Compound	Symmetry	System	Theory	Remark	Result
Mn4GaAl5	C2/m	(010) surface, 7.9 Å film	r²SCAN+rVV10	-	surface energy 1.76 J/m2
2H-cuprous aluminate	-	Sc_Cu center, 1 in 8	HSE06	doubtful: it includes the strain energy of another functional's geometry	substitution energy -0.47 eV
In6GaBi2	#12	(110) face, 9.3 Å film	r²SCAN	-	surface energy 0.27 J/m2
Cd4SSe2Te	Amm2	-	B3LYP	-	calculated band gap 1.34 eV
Cs2OsO2Cl4	#139	(100) face, 3.6 Å film	HISS	-	electron affinity 3.18 eV
ZrTi7C4	#6	-	HSE06	-	density of states within about 0.4 eV of the Fermi level 0.478 states/eV per atom
MgGa	P-6m2	(11-20) surface, 7.9 Å film	vdW-DF2	-	calculated band gap 0.00 eV
GaGe2Sb	#122	Vac_Ge⁰ center, 32-atom cell	PBEsol	-	density of states within about 0.4 eV of the Fermi level 0.109 states/eV per atom
Zr3Pd4Sb2As2	#121	-	rSCAN	-	mean electron effective mass 0.30 m_e
CsRbIn2O2	#8	(010) face, 5.3 Å film	HSE03+SOC	doubtful: the cells may differ in a second way, such as a distortion that only some of them made, so their differences needn't come from the stated change	calculated band gap 0.97 eV
BaMoSbO6	#149	(11-20) face, 5.4 Å film	HSE06	doubtful: it includes the strain energy of another functional's geometry	surface energy 0.50 J/m2
Nb2CoSi2	#12	Al_Co center, 1 in 6	r²SCAN+rVV10	-	substitution energy 1.20 eV